Calculated properties

We ran ωB97M-V/SMD//B3LYP-D4 with no outer waters on the aqueous-phase ligand exchange [Cu(H2O)6]²⁺ + H2P2O7²⁻ → [Cu(H2P2O7)(H2O)5] + H2O (ligand, in any protonation state: pyrophosphate) (remark: this method missed its lab check; the method's mean absolute error on like measurements is 8.1 log units) and found that its log10 of the binding constant at 25 °C is 12.1 and its standard Gibbs energy of reaction at 25 °C is -69.3 kJ/mol. When the aqueous-phase conversion of [Cr(H2O)6]³⁺ to [Cr(C2H8N2)(H2O)4]³⁺ by uptake of neutral C2H8N2 and loss of 2 H2O (ligand, in any protonation state: ethylenediamine) is calculated with ωB97M-V/SMD//B3LYP-D4 with 12 explicit outer waters (remark: this method missed its lab check; the method's mean absolute error on like measurements is 1.8 log units; a structure keeps a stray imaginary mode), the log10 of the binding constant at 25 °C is 11.1 and the standard Gibbs energy of reaction at 25 °C is -63.2 kJ/mol. We ran LC-ωPBE-D3(BJ)/SMD//B3LYP-D4 with no outer waters on the aqueous equilibrium [Zr(H2O)8]⁴⁺ + F⁻ ⇌ [ZrF(H2O)7]³⁺ + H2O (remark: the same calculation in ωB97M-V/SMD missed its lab check; the method's mean absolute error on like measurements is 8.8 log units) and found that its log10 of the binding constant at 25 °C is 26.3. We ran ωB97M-V/SMD//B3LYP-D4 with no outer waters on the aqueous equilibrium [Cd(H2O)7]²⁺ + C2H3O2⁻ ⇌ [Cd(C2H3O2)(H2O)6]⁺ + H2O (ligand, in any protonation state: acetate) (remark: this method missed its lab check; the method's mean absolute error on like measurements is 8.1 log units) and found that its log10 of the binding constant at 25 °C is 4.7 and its standard Gibbs energy of reaction at 25 °C is -27.0 kJ/mol. When the aqueous equilibrium [Ru(H2O)6]³⁺ + C2H8N2 ⇌ [Ru(C2H8N2)(H2O)4]³⁺ + 2 H2O (ligand, in any protonation state: ethylenediamine) is calculated with LC-ωPBE-D3(BJ)/SMD//B3LYP-D4 with no outer waters (remark: the same calculation in ωB97M-V/SMD missed its lab check; the method's mean absolute error on like measurements is 8.8 log units), the log10 of the binding constant at 25 °C is 31.1. When the aqueous complexation reaction [CeF(H2O)7]³⁺ + F⁻ = [CeF2(H2O)6]²⁺ + H2O is calculated with ωB97M-V/C-PCM//B3LYP-D4 with no outer waters (remark: the same calculation in ωB97M-V/SMD missed its lab check), the log10 of the binding constant at 25 °C is 35.3. We ran ωB97M-V/SMD//B3LYP-D4 with no outer waters on the aqueous equilibrium [Zn(H2O)6]²⁺ + C8H4O4²⁻ ⇌ [Zn(C8H4O4)(H2O)5] + H2O (ligand, in any protonation state: phthalate) (remark: this method missed its lab check; the method's mean absolute error on like measurements is 8.1 log units) and found that its log10 of the binding constant at 25 °C is 10.9 and its standard Gibbs energy of reaction at 25 °C is -62.1 kJ/mol. We ran r²SCAN-D4/SMD//B3LYP-D4 with no outer waters on the reaction [Sn(NH3)2(H2O)2]²⁺ + NH3 ⇌ [Sn(NH3)3(H2O)2]²⁺ in aqueous solution (remark: the same calculation in ωB97M-V/SMD missed its lab check; the method's mean absolute error on like measurements is 8.8 log units) and found that its log10 of the binding constant at 25 °C is 3.7. We ran r²SCAN-D4/SMD//B3LYP-D4 with 12 explicit outer waters on the aqueous-phase ligand substitution [Co(H2O)6]²⁺ + C3H6NO3⁻ → [Co(C3H6NO3)(H2O)4]⁺ + 2 H2O (ligand, in any protonation state: L-serinate) (remark: the same calculation in ωB97M-V/SMD missed its lab check; the method's mean absolute error on like measurements is 1.9 log units) and found that its log10 of the binding constant at 25 °C is 10.2. When the aqueous equilibrium [TeF4(H2O)] + F⁻ ⇌ [TeF5(H2O)]⁻ is calculated with PBE0-D3(BJ)/SMD//B3LYP-D4 with 12 explicit outer waters (remark: the same calculation in ωB97M-V/SMD missed its lab check; the method's mean absolute error on like measurements is 2.2 log units), the log10 of the binding constant at 25 °C is -0.8. When the complexation reaction [Cu(CN)(H2O)3] + CN⁻ → [Cu(CN)2(H2O)2]⁻ + H2O in water (ligand, in any protonation state: cyanide) is calculated with ωB97M-V/SMD//B3LYP-D4 with no outer waters (remark: this method missed its lab check; the method's mean absolute error on like measurements is 8.1 log units), the log10 of the binding constant at 25 °C is 13.1 and the standard Gibbs energy of reaction at 25 °C is -75.0 kJ/mol. We ran ωB97M-V/C-PCM//B3LYP-D4 with no outer waters on the aqueous equilibrium [Ru(SO4)(H2O)5]⁺ + SO4²⁻ ⇌ [Ru(SO4)2(H2O)4]⁻ + H2O (ligand, in any protonation state: sulfate) (remark: the same calculation in ωB97M-V/SMD missed its lab check) and found that its log10 of the binding constant at 25 °C is 23.1. When the aqueous complexation reaction [Co(H2O)6]2+ + C3H3NS = [Co(C3H3NS)(H2O)5]2+ + H2O (ligand, in any protonation state: thiazole) is calculated with ωB97M-V/SMD//B3LYP-D4 with 12 explicit outer waters (remark: this method missed its lab check; the method's mean absolute error on like measurements is 1.8 log units), the log10 of the binding constant at 25 °C is 5.0 and the standard Gibbs energy of reaction at 25 °C is -28.3 kJ/mol. We ran PBE0-D3(BJ)/SMD//B3LYP-D4 with 12 explicit outer waters on the aqueous equilibrium [Zn(C2H7NO)(H2O)4]²⁺ + C2H7NO ⇌ [Zn(C2H7NO)2(H2O)2]²⁺ + 2 H2O (ligand, in any protonation state: ethanolamine) (remark: the same calculation in ωB97M-V/SMD missed its lab check; the method's mean absolute error on like measurements is 2.2 log units) and found that its log10 of the binding constant at 25 °C is 3.7. When the aqueous equilibrium [CoCl3(H2O)3] + Cl⁻ ⇌ [CoCl4(H2O)2]⁻ + H2O is calculated with r²SCAN-D4/SMD//B3LYP-D4 with no outer waters (remark: the same calculation in ωB97M-V/SMD missed its lab check; the method's mean absolute error on like measurements is 8.8 log units; a closed shell was kept, though an open one is lower; a structure keeps a stray imaginary mode), the log10 of the binding constant at 25 °C is 4.9. We ran r²SCAN-D4/SMD//B3LYP-D4 with 12 explicit outer waters on the displacement of 2 H2O from [VOF2(H2O)3] by F⁻ to yield [VOF3(H2O)]⁻ in water (remark: the same calculation in ωB97M-V/SMD missed its lab check; the method's mean absolute error on like measurements is 1.9 log units) and found that its log10 of the binding constant at 25 °C is 1.7. We ran PBE0-D3(BJ)/SMD//B3LYP-D4 with 12 explicit outer waters on the ligand substitution reaction [Ga(H2O)6]³⁺ + C3H4N2 → [Ga(C3H4N2)(H2O)5]³⁺ + H2O in water (ligand, in any protonation state: pyrazole) (remark: the same calculation in ωB97M-V/SMD missed its lab check; the method's mean absolute error on like measurements is 2.2 log units) and found that its log10 of the binding constant at 25 °C is 2.5. When the replacement of H2O in [PbF2(H2O)] by F⁻ to form [PbF3]⁻ in aqueous solution is calculated with ωB97M-V/C-PCM//B3LYP-D4 with no outer waters (remark: the same calculation in ωB97M-V/SMD missed its lab check), the log10 of the binding constant at 25 °C is 14.8. We ran PBE0-D3(BJ)/SMD//B3LYP-D4 with 12 explicit outer waters on the aqueous equilibrium [Cu(H2O)6]²⁺ + CH4N2S ⇌ [Cu(CH4N2S)(H2O)5]²⁺ + H2O (ligand, in any protonation state: thiourea) (remark: the same calculation in ωB97M-V/SMD missed its lab check; the method's mean absolute error on like measurements is 2.2 log units; a structure keeps a stray imaginary mode) and found that its log10 of the binding constant at 25 °C is 3.9. We ran ωB97M-V/SMD//B3LYP-D4 with 12 explicit outer waters on the aqueous equilibrium [Co(H3SiO4)(H2O)5]⁺ + H3SiO4⁻ ⇌ [Co(H3SiO4)2(H2O)4] + H2O (ligand, in any protonation state: silicate) (remark: this method missed its lab check; the method's mean absolute error on like measurements is 1.8 log units) and found that its log10 of the binding constant at 25 °C is 5.2 and its standard Gibbs energy of reaction at 25 °C is -29.9 kJ/mol. We ran ωB97M-V/SMD//B3LYP-D4 with 12 explicit outer waters plus a DLPNO-CCSD(T) correction found without them on the aqueous equilibrium [Ti(H2O)7]⁴⁺ + Cl⁻ ⇌ [TiCl(H2O)5]³⁺ + 2 H2O (remark: the same calculation in ωB97M-V/SMD missed its lab check; the method's mean absolute error on like measurements is 2.3 log units) and found that its log10 of the binding constant at 25 °C is 14.6. When the aqueous complexation reaction [Pt(H2O)4]2+ + NH2OH = [Pt(NH2OH)(H2O)3]2+ + H2O (ligand, in any protonation state: hydroxylamine) is calculated with ωB97M-V/SMD//B3LYP-D4 with no outer waters (remark: this method missed its lab check; the method's mean absolute error on like measurements is 8.1 log units), the log10 of the binding constant at 25 °C is 13.2 and the standard Gibbs energy of reaction at 25 °C is -75.2 kJ/mol. We ran ωB97M-V/SMD//B3LYP-D4 with 12 explicit outer waters plus a DLPNO-CCSD(T) correction found without them on the aqueous-phase ligand substitution [Zn(H2O)6]²⁺ + CH3S⁻ → [Zn(CH3S)(H2O)4]⁺ + 2 H2O (ligand, in any protonation state: methanethiolate) (remark: the same calculation in ωB97M-V/SMD missed its lab check; the method's mean absolute error on like measurements is 2.3 log units; a structure keeps a stray imaginary mode) and found that its log10 of the binding constant at 25 °C is 8.8. We ran r²SCAN-D4/SMD//B3LYP-D4 with 12 explicit outer waters on the aqueous complexation reaction [Co(C2H3N3)(H2O)5]2+ + C2H3N3 = [Co(C2H3N3)2(H2O)4]2+ + H2O (ligand, in any protonation state: 1,2,4-triazole) (remark: the same calculation in ωB97M-V/SMD missed its lab check; the method's mean absolute error on like measurements is 1.9 log units) and found that its log10 of the binding constant at 25 °C is 3.6. When the aqueous equilibrium [Cr(H2O)6]³⁺ + C2H3N3 ⇌ [Cr(C2H3N3)(H2O)5]³⁺ + H2O (ligand, in any protonation state: 1,2,4-triazole) is calculated with ωB97M-V/SMD//B3LYP-D4 with no outer waters (remark: this method missed its lab check; the method's mean absolute error on like measurements is 8.1 log units), the log10 of the binding constant at 25 °C is 3.1 and the standard Gibbs energy of reaction at 25 °C is -17.9 kJ/mol. When the aqueous equilibrium [Pt(H2O)4]²⁺ + C2H2N3⁻ ⇌ [Pt(C2H3N3)(OH)(H2O)2]⁺ + H2O (ligand, in any protonation state: 1,2,4-triazole) is calculated with ωB97M-V/SMD//B3LYP-D4 with 12 explicit outer waters plus a DLPNO-CCSD(T) correction found without them (remark: the same calculation in ωB97M-V/SMD missed its lab check; the method's mean absolute error on like measurements is 2.3 log units), the log10 of the binding constant at 25 °C is 19.1. We ran PBE0-D3(BJ)/SMD//B3LYP-D4 with 12 explicit outer waters on the aqueous equilibrium [PbCl2(H2O)] + Cl⁻ ⇌ [PbCl3(H2O)]⁻ (remark: the same calculation in ωB97M-V/SMD missed its lab check; the method's mean absolute error on like measurements is 2.2 log units) and found that its log10 of the binding constant at 25 °C is -1.2. When the aqueous equilibrium [Co(H2O)6]²⁺ + C3H2O4²⁻ ⇌ [Co(C3H2O4)(H2O)4] + 2 H2O (ligand, in any protonation state: malonate) is calculated with PBE0-D3(BJ)/SMD//B3LYP-D4 with no outer waters (remark: the same calculation in ωB97M-V/SMD missed its lab check; the method's mean absolute error on like measurements is 8.8 log units), the log10 of the binding constant at 25 °C is 13.0. We ran ωB97M-V/SMD//B3LYP-D4 with no outer waters on [AuBr2(H2O)2]⁺ + Br⁻ ⇌ [AuBr3(H2O)] + H2O in water (remark: this method missed its lab check; the method's mean absolute error on like measurements is 8.1 log units) and found that its log10 of the binding constant at 25 °C is 19.3 and its standard Gibbs energy of reaction at 25 °C is -110.1 kJ/mol. When the aqueous-phase ligand substitution [Cd(H2O)7]²⁺ + C6H4O2²⁻ → [Cd(C6H4O2)(H2O)3] + 4 H2O (ligand, in any protonation state: catecholate) is calculated with ωB97M-V/SMD//B3LYP-D4 with no outer waters (remark: this method missed its lab check; the method's mean absolute error on like measurements is 8.1 log units), the log10 of the binding constant at 25 °C is 22.0 and the standard Gibbs energy of reaction at 25 °C is -125.8 kJ/mol. When the solution-phase equilibrium C2H7NO + [Ru(H2O)6]²⁺ ⇌ [Ru(C2H7NO)(H2O)4]²⁺ + 2 H2O (solvent: water) (ligand, in any protonation state: ethanolamine) is calculated with ωB97M-V/SMD//B3LYP-D4 with no outer waters (remark: this method missed its lab check; the method's mean absolute error on like measurements is 8.1 log units), the log10 of the binding constant at 25 °C is 12.2 and the standard Gibbs energy of reaction at 25 °C is -69.7 kJ/mol. When the aqueous equilibrium [Bi(H2O)8]³⁺ + C3H3N2⁻ ⇌ [Bi(C3H4N2)(OH)(H2O)5]²⁺ + 2 H2O (ligand, in any protonation state: imidazole) is calculated with ωB97M-V/C-PCM//B3LYP-D4 with no outer waters (remark: the same calculation in ωB97M-V/SMD missed its lab check), the log10 of the binding constant at 25 °C is 30.3.